First-principles data

Within DFT (PBEsol), ZrAg5Sb (space group P4/mmm) (remark: without LO-TO splitting) is found to have a highest zone-center phonon frequency of 180 cm-1.

Within PET-OMat-S (machine-learned potential), Zn3Hg4CdTe8 (space group P3m1, no. 156) (remark: without LO-TO splitting) is found to have a highest zone-center phonon frequency of 173 cm-1.

Within SevenNet-l3i5 (machine-learned potential), Nb2Ba2O7 (space group C2/m, no. 12) is found to have a volume of 21.3 Å³/atom.

Within DFT (PBEsol), AuKI2 (space group C2/m, no. 12) (remark: without LO-TO splitting) is found to have a highest zone-center phonon frequency of 202 cm-1.

NbRuCN (space group Amm2, no. 38) was studied in DFT (PBEsol), where its formation energy equals -0.21 eV/atom.

AlIn3N3Sb (space group Cm, no. 8) was studied in DFT (PBEsol) (remark: without LO-TO splitting), where its highest zone-center phonon frequency equals 628 cm-1.

Within hybrid DFT (HSE06), CdLaMg2P3 (space group P6_3/mmc, no. 194) (at the lattice parameters of Mg2LaZnP3) is found to have a lowest optical phonon at the zone centre (negative if imaginary) of -36.20 cm⁻¹.

AlHfSr2O6 (space group Fm-3m, no. 225) was studied in DFT (LDA), where its volume equals 11.8 Å³/atom.

InZnZr2 (space group P4/mmm, no. 123) was studied in HISS, where its calculated band gap equals 0.00 eV.

Si7C (space group I-42m, no. 121) was studied in r2SCAN0, where its calculated smallest direct gap equals 1.719 eV.

GaLa7O12 (space group P1, no. 1) was studied in SevenNet-l3i5 (machine-learned potential), where its volume equals 16.4 Å³/atom.

GaSiP (space group R3m) was studied in WC (remark: doubtful: it includes the strain energy of another functional's geometry), where its formation energy equals -0.24 eV/atom.

Within HSE06+BSE, Mg3CdO4 (space group C2/m) is found to have a binding energy of the lowest direct exciton of 0.412 eV and a refractive index at 589 nm with excitons of 1.917.

Ga3AlP2Sb2 (space group Cmm2) (+3% uniaxial strain along [001]) was studied in SevenNet-0 (machine-learned potential), where its volume equals 25.0 Å³/atom.

Sn2CuAu2Ni (space group Immm, no. 71) (at p = 8 GPa) was studied in MVS, where its density of states within about 0.2 eV of the Fermi level equals 0.370 states/eV per atom.

Within hybrid DFT (HSE06), Co2MnNiB2 (space group Fmm2) (+1.5% shear strain between [001] and [100]) is found to have a calculated band gap of 0.00 eV.